Computed values

## one Au atom on suspended single-layer 1H-MoSe2 with a vacancy cluster of one Mo plus three nearest-neighbour Se atoms, cut from the top face
r2SCAN+rVV10 results
remark: not checked against measurements; leaving the opening costs more
activation energy for penetration of the sheet from its lowest-energy site: 0.47 eV

## single Rh atom on free-standing monolayer 1H-WS2 with a single W vacancy
r2SCAN+rVV10 results
remark: not checked against measurements; leaving the opening costs more
activation energy for penetration of the sheet from its lowest-energy site: 3.78 eV

## lone Ti atom on a substrate-free pristine 1T-PtSe2 single layer
HSE06+rVV10 on r2SCAN+rVV10 geometries results
remark: not checked against measurements; may not be converged
activation energy for penetration of the sheet from its lowest-energy site: 1.63 eV

## single Ta adatom on a free-standing pristine GaSe monolayer
HSE06+rVV10 on r2SCAN+rVV10 geometries results
remark: not checked against measurements; the highest hop lies on one face, not in the crossing; a lower state that displaces an atom of the sheet isn't counted
activation energy for penetration of the sheet from its lowest-energy site: 3.31 eV

## single Sn atom on free-standing monolayer 1H-WS2 with a single W vacancy
r2SCAN+rVV10 results
remark: not checked against measurements; leaving the opening costs more
activation energy for penetration of the sheet from its lowest-energy site: 2.15 eV

## one Al atom on a substrate-free GaS single layer with an isolated S vacancy in the uppermost S plane
HSE06+rVV10 on r2SCAN+rVV10 geometries results
remark: not checked against measurements; a lower state that displaces an atom of the sheet isn't counted
activation energy for penetration of the sheet from its lowest-energy site: 2.20 eV

## single Hf atom on free-standing monolayer 1H-TaS2 with a single Ta vacancy
r2SCAN+rVV10 on rev-vdW-DF2 geometries results
remark: not checked against measurements; leaving the opening costs more; noisy, as this method makes the sheet falsely magnetic
activation energy for penetration of the sheet from its lowest-energy site: 4.13 eV

## single Ga atom on free-standing ML 1T-PtS2 with a top-bottom S vacancy pair at the shortest possible separation
HSE06+rVV10 on r2SCAN+rVV10 geometries results
remark: not checked against measurements; the empty opening is metastable; leaving the opening costs more
activation energy for penetration of the sheet from its lowest-energy site: 1.27 eV

## single Nb atom on S-deficient freestanding monolayer 1H-TaS2, one S atom removed from the top surface
RPBE on rev-vdW-DF2 geometries results
remark: not checked against measurements
activation energy for penetration of the sheet from its lowest-energy site: 2.20 eV

## single Rh atom on freestanding graphene with a divacancy whose 4 edge carbons each bind a single H
rev-vdW-DF2 on r2SCAN+rVV10 geometries results
remark: not checked against measurements; leaving the opening costs more
activation energy for penetration of the sheet from its lowest-energy site: 0.95 eV

## one Si atom on free-standing graphene with a divacancy
r2SCAN+rVV10 results
remark: r2SCAN+rVV10 missed the one such barrier measured; only between two bound sites, not for getting free
barrier to pass through the sheet from its deepest site: 5.65 eV

## single W atom on S-deficient freestanding monolayer 1T-PtS2, one S atom removed from the top surface
HSE06+rVV10 on r2SCAN+rVV10 geometries results
remark: not checked against measurements; assumes that the spin changes freely; a lower state that displaces an atom of the sheet isn't counted
activation energy for penetration of the sheet from its lowest-energy site: 3.33 eV

## one Ti atom on free-standing monolayer 1H-MoSe2 with O in place of one Se of the upper face
HSE06+rVV10 on r2SCAN+rVV10 geometries results
remark: not checked against measurements; assumes that the spin changes freely
activation energy for penetration of the sheet from its lowest-energy site: 1.60 eV

## one Al atom on a substrate-free GaSe single layer with an isolated Se vacancy in the uppermost Se plane
rev-vdW-DF2 on r2SCAN+rVV10 geometries results
remark: not checked against measurements; may not be converged; a lower state that displaces an atom of the sheet isn't counted
activation energy for penetration of the sheet from its lowest-energy site: 1.72 eV

## lone molybdenum atom on a free-standing one-layer h-BN membrane with a 21.8° pentagon/heptagon tilt grain boundary of the N-N bonded type
RPBE on r2SCAN+rVV10 geometries results
remark: not checked against measurements; the highest hop lies on one face, not in the crossing
activation energy for penetration of the sheet from its lowest-energy site: 2.58 eV

## single Ru atom on free-standing monolayer 1H-WS2 with a single W vacancy
rev-vdW-DF2 on r2SCAN+rVV10 geometries results
remark: not checked against measurements; leaving the opening costs more
activation energy for penetration of the sheet from its lowest-energy site: 5.01 eV